With r²SCAN, we obtain for BaTiS3 (space group Pm-3m) a heat of formation of -1.92 eV atom⁻¹.